Computed values

r2SCAN meta-GGA run on Zr2S3 (C2/m), -0.75% axial strain in the [100] direction finished: density of states N(E) averaged over approximately EF ± 0.2 eV = 0.464 states/eV per atom, elastic strain energy = 0.432 meV atom⁻¹, uniaxial tensile stress (negative in compression) = -0.921 GPa
PET-OMAD-S (machine-learned potential) run on Mg2PbCl6 (P-31m), [1-100]–[11-20] shear strain: +3.38% finished: elastic strain energy = 1.336 meV atom⁻¹, shear stress = 0.513 GPa